Simulation summary

TPSS predicts that monoclinic Ta2ScYO8 in P2, no. 3 (remark: doubtful) has a mean electron mass of 1.90 m_e.
DFT-PBEsol gives a sheet of ZnSn3O4 a mean electron mass of 0.67 m_e.